| crystal | symmetry | theory | result |
|---|---|---|---|
| valentinite (antimony sesquioxide) | - | r²SCAN+D4 | net moment 0.00 μB/atom |
| FeNiAs₂ | No. 51 | r²SCAN | density 7.59 g/cm³; energy above competing phases 32 meV/atom; cohesive energy 3.94 eV/atom; states at Fermi level 0.54 per eV per atom |